## unsupported (001) nanosheet comprising 6 cationic layers of orthorhombic Pca21-HfO2, polar axis c, 1×2 cell, with 2 × (OH⁻ added on the positive face and H⁺ added on the negative face), doped with 1 La for Hf and 1 interstitial H per 52 Å² cell, dopants in the middle layers
r2SCAN on r2SCAN+rVV10 geometries results
remark: not checked against measurements
dopant formation energy with H2O and hexagonal La2O3 as sources and monoclinic HfO2 as sink: 0.02 eV per La

## a free-standing (-111) film of 6 cation layers cut from monoclinic (P21/c) Hf0.5Zr0.5O2, Hf and Zr in alternate planes, bare, doped with 1 La for Hf and 1 interstitial H per 44 Å² cell, dopants in the outermost cation layer
r2SCAN on r2SCAN+rVV10 geometries results
remark: not checked against measurements
dopant formation energy with H2O and hexagonal La2O3 as sources and monoclinic HfO2 as sink: -1.768 eV per La
change in vacuum-level discontinuity on dopant incorporation (surface near the dopants minus remote surface): -1.28 eV

## a free-standing (101) film of 6 cation layers cut from tetragonal (P42/nmc) ZrO2, indexed on a 3.6 × 3.6 × 5.2 Å cell, bare, doped with 1 La for Zr and 1 interstitial H per 45 Å² cell, dopants in the second cation layer
r2SCAN+rVV10 results
remark: not checked against measurements
dopant formation energy with H2O and hexagonal La2O3 as sources and monoclinic ZrO2 as sink: -0.056 eV per La
change in vacuum-level discontinuity on dopant incorporation (surface near the dopants minus remote surface): 0.01 eV